* the gas-phase dissociation VCl3(SH) → VCl3 + SH: B2GP-PLYP-D3(BJ)//ωB97X-D3(BJ) (remark: not checked against measurements) bond strength (BDE, 0 K) 2.63 eV
* bond scission in a free SnH₂(PH₃) molecule to form SnH₂ and PH₃: PBE0-D3(BJ)//ωB97X-D3(BJ) (remark: not checked against measurements) bond strength (BDE, 0 K) 0.72 eV
* gas-phase dissociation iPrCpH → C5H5 (SMILES [C]1=CC=CC1) + iPr, parent molecule: 1-isopropylcyclopentadiene: PBE0-D3(BJ)//ωB97X-D3(BJ) (remark: not checked against measurements) bond strength (BDE, 0 K) 4.30 eV
* the gas-phase dissociation Ru(PhEt)(dmbd) → Ru(dmbd) + PhEt, PhEt: ethylbenzene, dmbd: 2,3-dimethylbutadiene: B2GP-PLYP-D3(BJ)//ωB97X-D3(BJ) (remark: not checked against measurements) bond strength (BDE, 0 K) 3.60 eV
* gas-phase dissociation MoO2Cl2(OMe2) → MoO2Cl2 + Me2O: B2GP-PLYP-D3(BJ)//ωB97X-D3(BJ) (remark: not checked against measurements) bond strength (BDE, 0 K) 0.54 eV
* the gas-phase dissociation RuH2Cl2 → RuHCl2 + H: B2GP-PLYP-D3(BJ)//ωB97X-D3(BJ) (remark: not checked against measurements) bond strength (BDE, 0 K) 2.43 eV
* gas-phase dissociation n-C4F9 → n-C3F7 + CF2, parent molecule: nonafluorobutyl radical: ωB97M-V//ωB97X-D3(BJ) (remark: not checked against measurements) bond strength (BDE, 0 K) 2.15 eV
* gas-phase dissociation PdCp(OH) → Pd(OH) + Cp: ωB97M-V//ωB97X-D3(BJ) (remark: not checked against measurements; a ground state's spin is unsure) bond strength (BDE, 0 K) 2.05 eV